Calculated properties

We ran HSE06 on r2SCAN geometries on an O atom (bonded to 3 In and 1 Zn; 2.73 Å from the defect) at an O vacancy holding two H (charge +2; as one H on metal and a hydroxyl; the missing O was bonded to 4 In; nearest metals In at 1.9 Å, In at 2.4 Å, In at 2.5 Å, In at 2.9 Å and Zn at 3.5 Å) in amorphous In-Zn-O with In:Zn = 2:1 (remark: such values missed their lab check; a learned potential made the glass) and found that its quadrupole coupling C_Q of ¹⁷O is -2.10 MHz.
We ran HSE06 on r2SCAN geometries on an O atom (bonded to 1 In and 2 Ga; 2.68 Å from the defect) at an O vacancy holding one H (charge -1; as H on metal; the missing O was bonded to 3 In and 1 Ga; nearest metals Ga at 1.5 Å, In at 2.4 Å, In at 2.4 Å, In at 2.5 Å and Ga at 3.6 Å) in amorphous In-Ga oxide (In:Ga = 1:1) (remark: such values missed their lab check; a learned potential made the glass; it may ionize in a larger cell; metals trap two of the electrons, and in HSE06 such forms are almost never as stable as charge +1) and found that its quadrupole coupling C_Q of ¹⁷O is 4.95 MHz.
We ran LAK on r2SCAN geometries on an O atom (bonded to 3 Ga; 3.10 Å from the defect) (the higher in coupling of 2 such) at interstitial H (charge -1; as H on metal; nearest metals Ga at 1.7 Å, Ga at 1.8 Å, Ga at 2.6 Å, Zn at 2.7 Å and In at 3.1 Å) in amorphous oxide with a metal composition of In:Ga:Zn = 1:4:1 (remark: such values missed their lab check; a learned potential made the glass; usually not the lowest form at this charge) and found that its quadrupole coupling C_Q of ¹⁷O is 5.67 MHz.
We ran LAK on r2SCAN geometries on an O atom (bonded to 2 In, 1 Ga and 1 Zn; 3.10 Å from the defect) at an O vacancy holding one H (charge +1; as H on metal; the missing O was bonded to 2 In and 2 Zn; nearest metals Zn at 1.7 Å, Zn at 1.8 Å, In at 2.5 Å, In at 2.7 Å and Zn at 3.6 Å) in amorphous oxide with a metal composition of In:Ga:Zn = 3:1:1 (remark: such values missed their lab check; a learned potential made the glass) and found that its quadrupole coupling C_Q of ¹⁷O is 2.59 MHz.
We ran HSE06 on r2SCAN geometries on an O atom (bonded to 1 Ga and 3 Zn; 3.89 Å from the defect) at an O vacancy (charge 0; the missing O was bonded to 2 Ga and 1 Zn; nearest metals Zn at 1.5 Å, Ga at 1.9 Å, Ga at 2.4 Å, Zn at 3.2 Å and Zn at 3.4 Å) in amorphous Ga-Zn-O with Ga:Zn = 1:2 (remark: such values missed their lab check; a learned potential made the glass; the sign means little, as η is near 1) and found that its quadrupole coupling C_Q of ¹⁷O is -2.07 MHz.
We ran HSE06 on r2SCAN geometries on an O atom (bonded to 3 Ga; 2.74 Å from the defect) at an O vacancy (charge 0; the missing O was bonded to 3 Ga; nearest metals Ga at 1.4 Å, Ga at 1.5 Å, Ga at 2.8 Å, Ga at 3.2 Å and Ga at 3.3 Å) in amorphous Ga$_{2}$O$_{3}$ (remark: such values missed their lab check; a learned potential made the glass) and found that its quadrupole coupling C_Q of ¹⁷O is 6.26 MHz.
When an O atom (bonded to 2 In and 1 Ga at 1.79 to 2.12 Å) in amorphous In-Ga-O with In:Ga = 1:2 (defect-free, quenched sample 3) is calculated with r2SCAN with semicore states (remark: such values missed their lab check; a learned potential made the glass; the sign means little, as η is near 1), the quadrupole coupling C_Q of ¹⁷O is -4.92 MHz.
When an O atom (bonded to 1 In and 2 Ga; 3.03 Å from the defect) at an O vacancy holding one H (charge -1; as H on metal; the missing O was bonded to 1 In and 2 Ga; nearest metals Ga at 1.8 Å, In at 2.1 Å, Ga at 2.1 Å, Ga at 3.4 Å and Ga at 3.6 Å) in amorphous In-Ga oxide (In:Ga = 1:5) is calculated with DFT-r2SCAN (remark: such values missed their lab check; a learned potential made the glass; metals trap two of the electrons, and in HSE06 such forms are almost never as stable as charge +1), the quadrupole coupling C_Q of ¹⁷O is 4.41 MHz and the field-gradient asymmetry η is 0.84.